First-principles data

[GGA-PBEsol] zinc selenide ZnSe (F-43m), pure shear stress on the (111) plane in the [11-2] direction (remark: not checked against measurements; another distortion may set in much earlier): shear strain (engineering) at peak stress = 49 %
[r²SCAN] BN (P63mc), wurtzite structure, in shear on (0001) along [1-100], other stresses relaxed (remark: not checked against measurements; in r2SCAN an instability sets in before the peak): shear strain (engineering) at peak stress = 31.5 %
[GGA-PBEsol] indium phosphide InP (P6₃mc), wurtzite-type, sheared along [2-1-10] on (0001) with the remaining stresses relaxed to zero (remark: not checked against measurements): shear strain (engineering) at peak stress = 28 %
[r²SCAN+rVV10] tungsten sulfide WS₂ (P6₃/mmc), 2H, relaxed (pure) shear in the (0001)[1-100] system (remark: not checked against measurements): shear strain (engineering) at peak stress = 5.2 %
[GGA-PBEsol] tin oxide SnO₂ (P4₂/mnm), rutile-type, [001] shear of (010) planes, otherwise stress-free (remark: not checked against measurements; another distortion may set in much earlier): shear strain (engineering) at peak stress = 42 %
[GGA-PBEsol] zirconium carbide ZrC (Fm-3m), pure shear stress on the (001) plane in the [110] direction (remark: not checked against measurements): shear strain (engineering) at peak stress = 28 %
[RPBE] aluminum nitride AlN (P6₃mc), ordered alloy with boron at a site fraction x = 1/8 on the aluminum sublattice, wurtzite, charge-neutral Al₇BN₈ supercell, space group P3m1, (10-10)[-12-10] shear, other stress components relaxed (remark: not checked against measurements; the structure may change to another form before the highest stress; earlier instabilities weren't tested): shear strain (engineering) at peak stress = 21.8 %, ideal shear strength change (τ_alloy − τ_host)/τ_host = -18.4 %
[GGA-PBEsol] zirconium oxide ZrO₂ (P2₁/c), shear along [001] on (110) with the remaining stresses relaxed, baddeleyite cell with a < b < c and β = 99° (remark: not checked against measurements; the crystal gives way abruptly): shear strain (engineering) at peak stress = 16.6 %
[RPBE] Cu-Sn compound Cu₆Sn₅ (C2/c), η′-phase structure, axes b < c < a, β = 98°, in shear on (100) along [010], other stresses relaxed (remark: not checked against measurements; earlier instabilities weren't tested): shear strain (engineering) at peak stress = 19.2 %